Simulation summary

formula & space group & system & method & remark & result \\
\hline
shorted FeCAP made of (001)-oriented Pca21 HfO2 and W(110) electrodes & - & 8 cation planes thick, bcc W strained to fit the film, abrupt single-domain model, polarization counted from cubic fluorite, with 1/2 H added for each outermost cation at its top interface, polarized away from the top interface & PBEsol on r2SCAN+rVV10 geometries & not checked against measurements & out-of-plane E-field in the film (negative if depolarizing) 1.7 MV/cm \\
the reaction BHF* → BF* + H* on Ir(100) & - & - & harmonic transition-state theory on r2SCAN+rVV10//rev-vdW-DF2 & the same calculation in rev-vdW-DF2 missed its lab check on barriers; the saddle is mainly another motion than the bond's breaking & log10(kf/s⁻¹) at 200 °C 12.2; log10(kf/s⁻¹) at 300 °C 12.2; log10(kf/s⁻¹) at 400 °C 12.2; log10 of the reverse rate constant in s⁻¹ at 300 °C, per site at unit coverages -4.1 \\
bare (-111) surface of monoclinic ZrO2 & - & reaction SiH3(NiPr2) → SiH3* + NiPr2* (dissociative adsorption), computational cell spanning 1.33 nm^2 & HSE06-D3(BJ)//r2SCAN+rVV10 & r2SCAN+rVV10 missed its lab check on barriers; a barrierless path may exist & Ea (from the adsorbed state) 0.54 eV; E(TS) − E(separated reactants) -1.02 eV; backward energy barrier 0.64 eV; effective activation barrier E_eff (maximum height of any state above any preceding state) 0.54 eV \\
amorphous In-Zn oxide (In:Zn = 2:1) & - & O atom (bonded to 3 In and 1 Zn; 4.00 Å from the defect) at two interstitial H from a split H2 (charge 0; as one H on metal and a hydroxyl; the metals nearest to either H are Zn at 1.7 Å, In at 2.1 Å, In at 2.6 Å, In at 2.8 Å and In at 2.9 Å) & r²SCAN & not checked against measurements; a learned potential made the glass; with the core hole its sign may differ & initial-state O 1s core-level binding energy shift relative to the O average in the defect-free film 0.81 eV; initial-state oxygen 1s core-electron binding energy minus that of the same atom without the defect 0.02 eV \\
CoCl2(10-14) & - & ligand transfer Cl* + Al(CH3)3 → CH3* + AlCl(CH3)2, which hands CH3 to a top Co atom (originally bonded to 5 Cl), 1.49 nm² cell & r2SCAN+rVV10 & not checked against measurements & initial-state adsorption energy E_ads (negative values indicate binding) -1.08 eV; reaction energy ΔE = E(separated products) − E(separated reactants) 0.63 eV \\
OsAl & Pm-3m & I bound to the Al vacancy & r2SCAN+rVV10 on rescaled r2SCAN geometries & not checked against measurements; the lowest interstitial has a host atom off its site, which may take a high barrier to reach; the small cell strains the interstitial, raising its energy; the lone vacancy reconstructs, with one Os atom moved from its own site to a site of Al & log₁₀(N_vac/N_host) for a trapped I fraction of 0.5 at T = 100 °C -119.1; log₁₀(N_vac/N_host) for a trapped I fraction of 0.5 at T = 400 °C -65.3; log₁₀(N_vac/N_host) for a trapped I fraction of 0.5 at T = 800 °C -40.3 \\
GaN/Si3N4 heterostructure formed on the polar surfaces of GaN & - & Si atom (bonded to 2 N at 1.64 to 1.66 Å and 1 Si at 2.26 Å; 1.7 Å from the defect's centre; 4.6 Å into the amorphous Si3N4 from the interface at the Ga face (0001) of GaN) at an N vacancy (charge +1; 5.1 Å into the amorphous Si3N4 from the interface at the Ga face (0001) of GaN) in a stack & HSE06 ΔSCF & atoms' shifts narrowly missed their lab check; one small model of the interface; includes a wider rearrangement of the stack; atoms move off their sites; a lower structure may be missing; the frozen core made Si's shifts 12% too large in test molecules & Si 2p CLS vs. mean BE inside defect-free a-Si3N4 -0.06 eV \\
(0001)-oriented AlN with three-quarters of a monolayer of fluorine atoms, referenced to the topmost aluminum layer & - & surface F atom (bonded to Al, and to Mo of the adsorbate; 0.1 Å below the adsorbate-free surface's top heavy atom) beside intact adsorbed MoO2Cl2, surface coverage 1.00 nm⁻² & r2SCAN ΔSCF on r2SCAN+rVV10 geometries & its lab check passed, but had no case like this; the slab has an unscreened polarization field; the slab's own field lowers the top's lines by roughly 0.55 eV against the substrate's; a bond of the surface opens & F 1s core-level binding energy (CLBE, from the surface's pre-adsorption vacuum level, aligned to one measured peak) 691.78 eV \\
H3PO4-assisted hydrolysis of the Si–Si bond in the silicon cluster model Si(SiH3)3-SiH3 in aqueous solution & - & 3 added explicit waters, c(etchant) = 1 mol/L, direct no-adduct path instead of the lowest path located & PBE0-D3(BJ)/SMD//B3LYP-D4 & this method missed its lab check & effective activation Gibbs energy at 25 °C (maximum rise above the lowest preceding minimum, reactants included) 175.2 kJ/mol \\
zinc-blende Si0.5Ge0.5 & F-43m & S(Si) defect, an ordered alloy, charge +1, Td symmetry, atom: the defect's S, with 4 Ge as neighbours & RPBE at r2SCAN's lattice & the cell may be too small & ωE (stiffest axis, all other atoms clamped, 64-site cell, 1 k-point) 214 cm^-1 \\
alpha-quartz SiO2 & P3221 & Mg on Si's site next to interstitial Cu, charge +2, spin 3/2, about C1 symmetry, nucleus: Cu with 3 O at 1.85 to 1.94 Å, part of the defect, 3.95 Å from the atom with the most spin & HSE06 & transition-metal guests' couplings missed their lab check; much of the isotropic part may be the PAW potential's error; the orbital term is left out, and may be large & ⁶³Cu isotropic hyperfine constant -54.5 MHz \\
single layer of SnS-type SnTe & - & at +2% strain along the zigzag axis with the other axis held, in a form with the polar displacement turned along the zigzag axis, on the polar form's lattice & r2SCAN+rVV10 & not checked against measurements & energy measured from that of the polar phase 2.26 meV per 4-atom cell \\
interstitial H in the near-interface region of the HfO2/In-terminated InP(001) system & - & 4.5 Å into the InP from interface 2, the lower cation-terminated (001) face of InP against HfO2, bonded to 1 H at charge +1, bonded to 1 In at charge -1 & HISS & one site in one model; a metastable level in HSE06; its depth differs with its charge; the same calculation in HSE06 missed its lab check & thermodynamic charge-state transition energy (0/-1) from the valence band top of InP 1.25 eV \\
beta-gallium(III) oxide & C2/m & P(O) defect, O site in a shell of 3 Ga, mean radius 1.91 Å, charge states +2 and +1 with net moments of 1 μB and 0 μB respectively, the +1 state being metastable & HSE06 & one charge is never the lowest (negative U); the host also self-traps holes; such values missed their lab check & photoluminescence linewidth at 0 K for recombination of a valence-band hole with the defect in charge state +1 0.51 eV \\
aqueous-phase Ge–N bond scission by F⁻ in the model cluster GeF3-NHGe(OH)3 for the oxidised surface of germanium nitride & - & 3 extra explicit H2O, [etchant] = 1 M, associative alternative to the lowest pathway found & r2SCAN-D4/SMD//B3LYP-D4 & this method missed its lab check & effective activation Gibbs energy at 25 °C (maximum rise above the lowest preceding minimum, reactants included) 49.8 kJ/mol \\
amorphous oxide of Ga and Zn in the atomic ratio 1:5 & - & O atom (neighbours Zn at 1.87 Å (which has 4 O), Zn at 1.91 Å (4 O), Zn at 1.93 Å (4 O)), undefected host, quenched structure no. 2, broadening width 1 eV, energies corrected to reproduce the experimental peak in ZnO & LAK with a full core hole on r2SCAN geometries & such values missed their lab check; a learned potential made the glass & O K-edge absorption onset at a cross section of 0.25 Mb 531.50 eV; normalized first moment of the O K-edge XAS spectrum over 528–548 eV 538.43 eV; O K-edge NEXAFS peak position (1st of 3) 533.1 eV; energy of the 2nd of 3 maxima in the oxygen K-edge X-ray absorption spectrum 536.3 eV; O K-edge absorption peak energy (3rd of 3 peaks) 544.7 eV \\